First-principles data

Pb substituting for In (site 2 of 2) in Mg12RhIn3 (space group P4/mmm) (1 in 6) was studied in HSE06 hybrid DFT, where its substitution energy equals -0.02 eV.

Within r2SCAN+rVV10, Cl substituting for S (site 1 of 4) in SnMoS2Se2 (space group P1) (1 in 12) is found to have a substitution energy of -1.18 eV.

Within r2SCAN meta-GGA, the point defect B_C (site 2 of 4) in Ti2Hf5C7 (space group P-1) (1-in-14 replacement) is found to have a substitution energy of 1.51 eV.

The point defect Be_Ni in Cu3Au-type InNi3 (1-in-24 replacement) was studied in r2SCAN+rVV10 (remark: doubtful: it includes the strain energy of another functional's geometry), where its substitution energy equals 0.03 eV.

Within MACE-MPA-0 (machine-learned potential), Cd substituting for Al in YbAl2 (space group Fd-3m) (1 in 16) is found to have a substitution energy of 0.19 eV.

Within PET-OMAD-S (machine-learned potential), the point defect Mg_Na in Au3LiNa2 (space group P63/mmc) (1-in-12 replacement) is found to have a substitution energy of -0.22 eV.

Pb substituting for Al in Ca2Pd4AlGe3 (space group P-4m2) (1 in 4) was studied in HSE06 hybrid DFT, where its substitution energy equals 1.13 eV.

Within HSE06 hybrid DFT, the point defect As_S (site 1 of 3) in Pt4S4SeTe3 (space group Cm) (1-in-12 replacement) (remark: doubtful: it includes the strain energy of another functional's geometry) is found to have a substitution energy of -0.10 eV.

Within DFT-LDA, the point defect Ru_Si in orthorhombic SiS2 (space group Ibam) (1-in-16 replacement) (remark: doubtful: it includes the strain energy of another functional's geometry) is found to have a substitution energy of 3.11 eV.

The point defect Ga_Sb in ZrYSb (space group I4/mmm) (1-in-10 replacement) was studied in PET-OMat-S (machine-learned potential), where its substitution energy equals 1.16 eV.

The point defect Pt_Al (site 4 of 7) in Al4Mo (space group Cm) (1-in-24 replacement) was studied in HSE06 hybrid DFT, where its substitution energy equals -0.98 eV.

Within r2SCAN+SOC, the point defect Mg_Ag in AgBa5 (space group P4/mmm) (1-in-4 replacement) (remark: doubtful: it includes the strain energy of another functional's geometry) is found to have a substitution energy of 0.51 eV.